ordered Mg0.6Hg0.4BeF4 in I4_1/a, gap: HSE06, wavelength: 589, thickness: 500 by r2SCAN => theoretical Kane energy of the transition across the least direct gap 0.00 eV